Computed values

The band of the Si-O stretch of OH bonded to Si (mixed with the motion of the slab's own bonds; bend of OH bonded to Si; the higher in wavenumber of 2 such; one mode per cell) at the reacting site after the step O-H* + O-SiH3* → (O)2SiH2* + H2 (earlier: SiH3(NiPr2) binds at O-H and loses NiPr2 as HNiPr2) on a-SiO2 (4.1 OH/nm²) (cell area 1.5 nm²) was studied in r²SCAN+rVV10 (remark: one small patch, and a learned potential made the glass; the product may have lower forms), where its mean length of the stretching bonds equals 1.609 Å, its Cartesian force constant between the bond's two atoms (along the bond) equals 29.6 eV/Å² and its share of the named motion in the band equals 38 %.
The band of the antisymmetric Si-N stretch of NH bonded to two Si (mixed with the bend of NH bonded to two Si; motion of the slab's own bonds; 9 modes per cell) on (0001) face of beta-Si3N4 carrying 6.0 NH2 sites and 6.0 NH sites per nm² (cell area 1.5 nm²) was studied in rev-vdW-DF2, where its mean length of the stretching bonds equals 1.718 Å.
Within DFT (PBEsol), the band of the Ge-H stretch of GeH bonded to Ge and two Si (2 modes per cell) at the reacting site before the step BH3(g) + H* → BH2* + H2(g) (at a surface Ge atom next to Ge) on Si(001)-(2×1) surface covered with adsorbed hydrogen (cell area 2.4 nm²) is found to have a mean length of the stretching bonds of 1.546 Å.
Within r²SCAN+rVV10, the band of the symmetric C-H stretch of CH3 bonded to Si (3 modes per cell) at the reacting site after the step O-H* + SiMe3(NMe2) → O-SiMe3* + HNMe2 on hydroxylated (001)-oriented monoclinic HfO2 surface with 7.6 × 10¹⁴ bridging OH/cm² (cell area 1.1 nm²) (remark: the product may have lower forms) is found to have a mean length of the stretching bonds of 1.095 Å and a Cartesian force constant between the bond's two atoms (along the bond) of 29.9 eV/Å².
Within DFT (PBEsol), the band of the Ru-S stretch of S bonded to C and three Ru (the lower in wavenumber of 2 such; one mode per cell) at the reacting site after the step EtSH → SEt* + H* (EtSH dissociates at a bond to H) on clean Ru(0001) surface (cell area 1.0 nm²) (remark: the product may have lower forms) is found to have a mean length of the stretching bonds of 2.273 Å.
The band of the O-H stretch of hydrogen-bonded OH bonded to two Al (one mode per cell) at the reacting site before the step O-H* + Hf(OMe)4 → O-Hf(OMe)3* + MeOH on hydroxylated α-Al2O3(0001) surface with 15.3 bridging OH groups per nm² (cell area 1.4 nm²) was studied in DFT (PBEsol), where its mean length of the stretching bonds equals 0.989 Å.